Simulation summary

LDA on r2SCAN+rVV10 geometries predicts that a shorted capacitor of polar (Pca21) Hf0.5Zr0.5O2 (001) between Mo(110) electrodes (8 cation planes thick, ordered alloy, bcc Mo strained to fit the film, abrupt single-domain model, polarization counted from cubic fluorite, with Ti in place of all the outermost cations at its top interface, polarized away from the top interface) (remark: the same calculation in HSE06 missed its lab check) has an electron barrier Φe at the interface with negative bound polarization charge of 1.06 eV, a Φn (P pointing toward the interface) of 1.21 eV, a Schottky barrier for holes ΦBp (P away from the contact) of 2.93 eV and a hole Schottky barrier height with polarization pointing toward the interface of 2.78 eV.
LAK ΔSCF on r2SCAN geometries predicts that an O atom (bonded to 2 Al at 1.70 to 1.85 Å and 1 Mg at 1.98 Å; bonded to the added Mg; 3.3 Å into the amorphous Al2O3 from the electrode's outer plane) at Mg on Al's site (2.5 Å into the amorphous Al2O3 from the electrode's outer plane) in a stack of amorphous Al2O3 capacitor with Mo(110) electrodes and 6.2 excess O atoms per nm² (remark: atoms' shifts narrowly missed their lab check; one small model of the interface; the stack has a lower, rebuilt form; the shift's zero is unsure by a few tenths of an eV) has an O 1s CLS vs. the mean BE 3–5.5 Å from the metal in defect-free a-Al2O3 of -1.43 eV.
RPBE gives the Mo adatom on Si-terminated A15 Mo3Si(110) (ideal cut, lowest-energy termination) (remark: the same calculation in r2SCAN missed its lab check on pure metals' adatoms; a lower path may exist; uses lower magnetic states in which it wasn't relaxed) a migration energy perpendicular to [001] of 1.77 eV and a diffusion activation energy Q = E_f + Em across [001], stoichiometric crystal at 300 °C of 2.94 eV.
transition-state theory on ωB97M-V//r2SCAN+rVV10 gives the reaction Al(CH3)3(g) → Al(CH3)2* + CH3* (dissociative adsorption; Al(CH3)2 goes to the As atom and CH3 to the In atom) at two bonded surface atoms (bare In and bare As) on clean (110) surface of InAs (in-plane supercell area 1.57 nm²) (remark: r2SCAN+rVV10 missed its lab check on barriers) a log10 of the reaction rate per free site in s⁻¹ from the gas at 1 Torr and 550 °C of 4.4, a log10 of the reaction rate per free site in s⁻¹ from the gas at 1 Torr and 700 °C of 3.8, a log k (base 10, s⁻¹) referenced to the adsorbed state, T = 400 °C of 9.7, a log k (base 10, s⁻¹) referenced to the adsorbed state, T = 550 °C of 10.3 and a log k (base 10, s⁻¹) referenced to the adsorbed state, T = 700 °C of 10.7.
harmonic transition-state theory on r2SCAN+rVV10//rev-vdW-DF2 predicts that the reaction Ru(tmm)(CO)3* + O* → Ru(CO)3* + CH2C(CH2)CH2O* on Ru(0001) precovered with 10.1 O per nm² (1.59 nm² cell, tmm: trimethylenemethane) (remark: the same calculation in rev-vdW-DF2 missed its lab check on clean surfaces' barriers; the barrier may be far too high, as the path may not begin at the reactant's lowest pose; the barrier may be too low, as DFT didn't follow the whole path; DFT didn't follow the whole path; may be too fast, as any rise to the separated fragments isn't counted) has a base-10 logarithm of the per-site forward rate constant in s⁻¹ at 200 °C and unit coverages of -12.6, a base-10 logarithm of the per-site forward rate constant in s⁻¹ at 300 °C and unit coverages of -8.1 and a base-10 logarithm of the per-site forward rate constant in s⁻¹ at 400 °C and unit coverages of -5.0.
r²SCAN predicts that F on O's site next to F on O's site in alpha-quartz SiO2 in P3221 (charge 0, atom: Si with 1 F at 1.60 Å, 2 O at 1.62 to 1.63 Å and 1 Si at 2.33 Å, 1.1 Å from the defect) has a ground-state partial charge on silicon from Bader analysis of 2.42 e and a Δq_Bader(Si) relative to the pristine bulk of -0.81 e.
harmonic transition-state theory on r2SCAN+rVV10//rev-vdW-DF2 gives the SiCl2CH3* fragmentation step giving CH3* + SiCl2* on an Ir(111) slab (remark: the same calculation in rev-vdW-DF2 missed its lab check on barriers) a log10 of the forward rate coefficient in s⁻¹ at 200 °C of 6.4, a log10 of the forward rate coefficient in s⁻¹ at 300 °C of 7.4, a log10 of the forward rate coefficient in s⁻¹ at 400 °C of 8.1 and a log10 kb (s⁻¹ per site, unit coverages) at 300 °C of 4.7.
transition-state theory on optB88-vdW//r2SCAN+rVV10 predicts that the reaction O-H* + HfCp2Cl2 → O-Hf(C5H5)2Cl* + HCl (HfCp2Cl2 = dichlorobis(cyclopentadienyl)hafnium) on β-phase Si3N4(0001) covered by 6.0 OH and 6.0 NH per nm² (1.50 nm² periodic slab, gas held at 10 Pa) (remark: r2SCAN+rVV10 missed its lab check on sticking probabilities; the saddle may be that of another motion; the slab has a lower form) has an Arrhenius activation energy of the reaction from the adsorbed state at 250 °C of 0.72 eV, a log10 of the surface reaction rate constant relative to the adsorbed state, k in s⁻¹, T = 250 °C of 5.9, a log10 kr (reverse reaction, kr in s⁻¹) at 250 °C of 9.4 and a log10 of the reactive sticking probability at 250 °C of -4.3.
PBEsol predicts that RP-phase Ba3Zr2O7 ((001) film at -2% biaxial strain, space group Ccce, the ideal Ruddlesden-Popper cell's axes a ≤ b) (remark: not checked against measurements) has an a of 4.098 angstrom, a length of lattice vector b of 4.098 angstrom, a lattice constant c of 22.060 angstrom, a V/Z of 185.24 Å3 and an average bond angle at anions shared by neighboring octahedra of 169.3 degrees.
ωB97M-V/SMD//B3LYP-D4 gives the second intermediate in the aqueous oxidation of the Ge-Si bond of GeH(GeH3)(SiH3)-SiH3 (a cluster model of SiGe) by HO2⁻ (3 further explicit waters, etchant at 1 mol/L, multistep oxidation; at this point: with the bond broken and nothing in its place) an IAO net charge q(Ge) of the central atom of -0.47 e and a leaving-silicon IAO charge of 1.00 e.
ωB97M-V//ωB97X-D3(BJ) predicts that the gas-phase dissociative electron attachment e⁻ + TiCl3(NEtMe) → TiCl3⁻ + NEtMe (remark: not checked against measurements) has a thermochemical reaction threshold ΔE(0 K) of 0.72 eV.
ωB97M-V/SMD//B3LYP-D4 predicts that the first transition state in the aqueous oxidation of the Si-H bond of Si(OSiH3)3-H (a cluster model of silicon's native oxide) by peracetic acid (3 further explicit waters, etchant at 1 mol/L, multistep oxidation; at this point: Si-O forms and H transfer) has a Si–H(leaving group) Wiberg bond index of 0.81, an IAO net charge q(Si) of the central atom of 1.61 e, a leaving-hydrogen IAO charge of -0.21 e and a WBI(Si–O, forming) of 0.33.
LAK gives Pd2Be in I4/mmm, No. 139 (r2SCAN-relaxed structure) an a-axis ρ₀λ figure of merit in the constant-mean-free-path approximation of 8.84 ×10⁻¹⁶ Ω m², a ρ₀λ product along c (constant mean free path approximation) of 10.0 ×10⁻¹⁶ Ω m² and a resistivity scaling figure of merit ρλ (constant-λ approximation, from orientation-averaged σ) of 9.20 ×10⁻¹⁶ Ω m².
HSE06 predicts that Ir_Ta in B-tantalum pentoxide has a dNN(Ir–O) at q = -2 of 1.95 angstrom and a distance of the Ir atom from the lattice site, charge -2 of 0.20 angstrom.
LAK on r2SCAN geometries predicts that an O atom (bonded to 2 In and 1 Zn at 1.95 to 2.09 Å) in low-density amorphous InGaZnO4 (4.75 g/cm³) (undefected host, quenched structure no. 4) (remark: such values missed their lab check; a learned potential made the glass) has a ¹⁷O C_Q of 5.05 MHz.
r2SCAN+rVV10 gives Ag on W's site in 2H-WS2 in P63/mmc (remark: this charge state isn't settled) a Q_Bader(Ag), q = +1 of 0.45 e, a Q_Bader(Ag), q = 0 of 0.49 e and a Q_Bader(Ag), q = -1 of 0.42 e.
ωB97M-V/SMD//B3LYP-D4 predicts that the aqueous oxidation of the Si-H bond of SiH(GeH3)F-H (a cluster model of SiGe) by HO2⁻ (3 further explicit waters, etchant at 1 mol/L, multistep oxidation) (remark: this method missed its lab check) has a relative electronic energy of the pre-reactive complex (separated reactants set to zero) of -18.7 kJ/mol, an Eel(adduct intermediate) − Eel(separated reactants) of -95.8 kJ/mol and a ΔE_elec of the product complex vs. separated reactants of -514.1 kJ/mol.
r2SCAN+rVV10 predicts that wurtzite-type AlN with B substituting 16.7% of the cations in c-axis-oriented columns (fully relaxed Al40B8N48 supercell) has an effective coordination number (ECN) of Al of 4.0, an average bond length lav of Al of 1.879 angstrom, an effective coordination number (ECN) of B of 3.9, an average bond length lav of B of 1.640 angstrom, an effective coordination number (ECN) of N of 3.6 and an average bond length lav of N of 1.811 angstrom.
ωB97M-V//ωB97X-D3(BJ) gives the dissociation of Ga(NCO)⁻ into Ga⁻ and NCO in the gas phase (remark: not checked against measurements; an atom's spin-orbit lowering may be too small) an E_diss at 0 K of 4.71 eV.
CCSD(T)//ωB97X-D3(BJ) gives dissociative electron attachment to gas-phase SbH2(NCO) producing SbH2⁻ and NCO (remark: not checked against measurements) a thermochemical reaction threshold ΔE(0 K) of 1.87 eV.
r2SCAN on r2SCAN+rVV10 geometries predicts that a Si atom (in C2H6Si; bonded to 2 C, and to 2 Ru of the surface) of reacted SiMe3Cl (split into C2H6Si (on Ru), CH3 (on Ru) and Cl (on Al and Ru)) on bare RuAl (110) substrate (surface concentration Γ = 1.00 nm⁻²) (remark: other products may be lower) has a Bader effective charge of silicon in the ground state of 1.83 e, a q_Bader(Si) with the core hole (hole charge included) of 0.77 e and a Bader electrons gained by the adsorbate upon core-hole creation (overestimates the charge transfer) of 1.41.
rev-vdW-DF2//r2SCAN+rVV10 gives the SnCl4 adsorption complex on an isolated two-dimensional MoS2 single layer (adsorbed without dissociation, 0.72/nm²) (remark: not checked against measurements) an energy of adsorption, negative when adsorption is favorable of -0.41 eV.
transition-state theory on optB88-vdW//r2SCAN+rVV10 gives dichlorobis(cyclopentadienyl)hafnium adsorbed on a full inhibitor layer of bis(dimethylamino)dimethylsilane (bound by SiMe2(NMe2)2 → SiC4H12N* + C2H6N*; 1.3 per nm²), less one molecule per cell, on clean (110) facet of W (in-plane cell area 1.48 nm²) (remark: not checked against measurements; with estimated vibrations) an Arrhenius activation energy of molecular desorption at 250 °C of 1.64 eV, a log10 of the molecular desorption rate constant in s⁻¹ at 150 °C of -0.8, a log10 of the molecular desorption rate constant in s⁻¹ at 250 °C of 2.9 and a log10 of the molecular desorption rate constant in s⁻¹ at 350 °C of 5.5.
r2SCAN+rVV10 predicts that a 5-atom Co cluster on bare monoclinic HfO2(-111) (remark: this method missed its lab check; reactions weren't searched for, so a lower one may exist) has an energy difference E(surface bonds broken) − E(lowest intact form) of -0.01 eV.